Computed values

PET-OMAD-S (machine-learned potential) gives a neutral As interstitial in Ni2AsSb (space group P-6m2) (32-atom cell, from the pure elements) an E_f of 2.57 eV.

MACE-MPA-0 (machine-learned potential) predicts that a neutral vacant N site in aluminium nitride (space group R-3m, rhombohedral) (+0.8% biaxial (111) strain, 32-atom supercell, N-rich conditions) has an E_f of 5.26 eV.